First-principles data

Q: What does rev-vdW-DF2 give for a sheet of Ge2Si (space group I4/mmm) (4 layers)?
A: The work function is 4.67 eV.

Task: estimate the r2SCAN result for the (110) facet of RuIrGeSi (space group P4mm) (t_film = 6.2 Å).
Answer: work function 4.93 eV

Task: estimate the PBEsol result for the (10-10) facet of NiZnSn2 (space group P-3m1) (t_film = 14.4 Å).
Answer: work function 4.39 eV

Q: What does PBE give for the (110) facet of CsCl-type TiZn (t_film = 8.8 Å)?
A: The work function is 3.90 eV.

Task: estimate the PBE result for the (110) facet of alpha-molybdenum monoboride (t_film = 6.6 Å).
Answer: work function 4.57 eV

Q: What does PBE+D3(BJ) give for an isolated sheet of HfSeTe (space group P-3m1) (number of layers: 1) (remark: doubtful)?
A: The work function is 4.78 eV.

Task: estimate the PBEsol result for the (010) facet of CdCuGe (space group Ima2) (t_film = 12.7 Å).
Answer: work function 4.38 eV

Task: estimate the PBEsol result for the (100) facet of RuCoGeSi (space group P21) (t_film = 9.2 Å).
Answer: work function 4.40 eV

Q: What does PBE give for the (10-10) facet of HfSi (hafnium monosilicide) (space group P63/mmc) (t_film = 13.0 Å)?
A: The work function is 4.48 eV.

Task: estimate the r2SCAN result for the (100) facet of PdNiInSb (space group Pmn21) (t_film = 5.5 Å).
Answer: work function 4.27 eV

Q: What does PBE give for the (001) surface of RhGe (space group Pnma) (12.9 Å film)?
A: The work function is 4.55 eV.

Task: estimate the PBEsol result for the (010) facet of ordered Ta0.5Nb0.5P (space group Pc) (t_film = 14.1 Å).
Answer: work function 4.07 eV

Q: What does optB86b-vdW give for the (001) facet of rock-salt cadmium oxide (t_film = 9.6 Å)?
A: The work function is 5.19 eV.

Task: estimate the PBE+D3(BJ) result for the (100) facet of AgCu2Sn (space group P21/m) (t_film = 10.0 Å).
Answer: work function 4.29 eV

Q: What does PBE give for the (001) facet of fcc platinum (t_film = 9.9 Å)?
A: The work function is 5.70 eV.
Experiment gives Pt (Fm-3m) a work function of 5.65 eV (thermionic).

Task: estimate the PBE+D3(BJ) result for the (0001) facet of LiIn2 (space group P-3m1) (t_film = 14.4 Å) (remark: doubtful: the k-mesh, or the interpolation on it, may be too coarse).
Answer: work function 4.20 eV